| Crystal | Space group | System | Method | Result | measured |
|---|---|---|---|---|---|
| Ga4NP2As | P-4m2 | - | DFT-PBEsol | volume 18.1 Å³/atom | - |
| K3Sc2AlSb3H3 | R3 | - | DFT-PBEsol | static dielectric constant 11.3 | - |
| Ti2NbCu3 | P-6m2 | - | DFT-PBEsol | density of states within about 0.2 eV of the Fermi level 1.039 states/eV per atom; Drude plasma energy (mean over directions) 4.697 eV; Drude plasma energy (in the basal plane) 4.591 eV; Drude plasma energy (along c) 4.901 eV; resistivity times mean free path, ρλ (mean over directions) 8.138 10⁻¹⁶ Ω m²; resistivity times mean free path, ρλ (in the basal plane) 8.004 10⁻¹⁶ Ω m² | - |
| YHfIn2 | P4/mmm | - | DFT (r2SCAN) | calculated band gap 0.00 eV | - |
| PtAl4Sn | P4/mmm | on the lattice of PtAl4Ge | DFT-PBEsol | resistivity times mean free path, ρλ (along c) 22.08 10⁻¹⁶ Ω m² | - |
| MgPt2Ga | I4/mmm | - | DFT (r2SCAN) | density of states within about 0.2 eV of the Fermi level 0.198 states/eV per atom; mean Fermi velocity 11.49 10⁵ m/s; Drude plasma energy (mean over directions) 6.994 eV; Drude plasma energy (in the basal plane) 5.400 eV; Drude plasma energy (along c) 9.404 eV; resistivity times mean free path, ρλ (mean over directions) 12.29 10⁻¹⁶ Ω m² | - |
| MnCo2Sn | Fm-3m | -1.5% uniaxial strain along [110] | DFT-PBEsol | density of states within about 0.2 eV of the Fermi level 0.327 states/eV per atom; mean Fermi velocity 5.326 10⁵ m/s; spin polarisation near the Fermi level 82.88 %; largest spin moment on one atom 3.134 μB; energy relative to the unstrained cell 2.097 meV/atom; uniaxial stress, positive in tension -3.535 GPa | unstrained MnCo2Sn (L2_1, Fm-3m): ordered moment = 3.6 μB (for Mn) |
| Mo3WN2 | Pmm2 | - | DFT (r2SCAN) | density of states within about 0.4 eV of the Fermi level 0.385 states/eV per atom; highest zone-centre vibration of the computed cell 581.8 cm⁻¹; energy of mixing from Mo2N and W2N in the Pmmn structure -11.74 meV/atom | - |